First-principles data

## FeNi₅Zn₂C₂ (I4/mmm)
HSE06 results
remark: doubtful: the run may have ended in a false, metastable or unconverged electronic or spin state
energy of mixing from Fe3ZnC and Ni3ZnC in the Pm-3m structure: 86.52 meV/atom